Simulation summary

| Formula | Symmetry | System | Theory | Remark | Result |
|---|---|---|---|---|---|
| RuPdInGa | Pmmm | - | BEEF-vdW | - | N(E) within ~0.2 eV of EF 0.422 states/eV per atom; average band velocity magnitude at EF 5.191 10⁵ m/s; orientationally averaged unscreened plasma frequency 4.730 eV; direction-averaged ρλ 13.93 10⁻¹⁶ Ω m² |
| Ti2Zr3WC3 | P3m1 | on the lattice of Ti2Ta3WC3 | HSE06 | - | N(E) within ~0.2 eV of EF 0.510 states/eV per atom |
| Co3NiRu4 | Im-3m | - | HSE06 | - | N(E) within ~0.2 eV of EF 0.364 states/eV per atom; spin polarization near the Fermi level -61.04 %; highest spin magnetic moment among all atomic sites 2.364 Bohr magnetons |
| tetragonal Al1 Ca1 N3 Sr2 | P4/mmm | - | rVV10 | - | N(E) within ~0.2 eV of EF 0.152 states/eV per atom |
| triclinic P1 Sb3 | P-1 | - | r2SCAN+D3(BJ) | - | N(E) within ~0.2 eV of EF 0.043 states/eV per atom |
| orthorhombic Cu1 Sb1 Te1 | Pmn21 | on the lattice of NiSbTe | PBEsol | - | N(E) within ~0.2 eV of EF 0.389 states/eV per atom; orientationally averaged unscreened plasma frequency 4.697 eV; direction-averaged ρλ 16.03 10⁻¹⁶ Ω m² |
| orthorhombic Co1 Hf2 N1 | Cmcm | - | r2SCAN | - | N(E) within ~0.2 eV of EF 0.624 states/eV per atom |
| RbKHgP | P63mc | - | PBEsol | - | N(E) within ~0.2 eV of EF 0.740 states/eV per atom; single-crystal elastic constant C11 14.07 GPa; single-crystal elastic constant C12 26.56 GPa; single-crystal elastic constant C13 9.85 GPa; single-crystal elastic constant C33 22.61 GPa; single-crystal elastic constant C44 9.92 GPa |
| PtBiTe | Pmn21 | +2.4% uniaxial strain along [001], other dimensions held | MS2 | - | N(E) within ~0.2 eV of EF 0.540 states/eV per atom |
| tetragonal Pd2 Sc1 Zn3 | P4mm | - | r2SCAN | - | N(E) within ~0.2 eV of EF 0.384 states/eV per atom |
| orthorhombic nickel monoaluminide | Pmmn | - | HSE06 | - | N(E) within ~0.2 eV of EF 0.379 states/eV per atom; average band velocity magnitude at EF 6.699 10⁵ m/s |
| monoclinic Fe5 Ru1 | C2/m | - | r2SCAN | - | N(E) within ~0.2 eV of EF 0.724 states/eV per atom; spin polarization near the Fermi level -16.70 %; highest spin magnetic moment among all atomic sites 2.841 Bohr magnetons |
| trigonal ditantalum silicide | P-3m1 | -3% biaxial strain in the (10-10) plane, other dimensions held | mBEEF | - | N(E) within ~0.2 eV of EF 0.394 states/eV per atom; average band velocity magnitude at EF 5.923 10⁵ m/s; strain energy per atom 43.13 meV atom⁻¹; mean in-plane stress σ∥ (positive = tensile) -14.51 GPa |
| trigonal Ag2 La1 Sb2 Zr1 | P-3m1 | - | AM05 | - | N(E) within ~0.2 eV of EF 0.484 states/eV per atom |
| orthorhombic In1 Sn1 Ti1 | Cmcm | - | HSE06 | doubtful: the k-mesh, or the interpolation on it, may be too coarse | N(E) within ~0.2 eV of EF 0.356 states/eV per atom |
| tetragonal Ag1 Cd1 Ti1 Zn1 | P4mm | on the lattice of TiAgZnIn | optB86b-vdW | - | N(E) within ~0.2 eV of EF 0.766 states/eV per atom; average band velocity magnitude at EF 3.844 10⁵ m/s |